- germanium monoselenide [R-3m], strained +2.4% in shear between [1-100] and [11-20]: DFT (LDA) lowest optical phonon at the zone centre (negative if imaginary) 68.74 cm⁻¹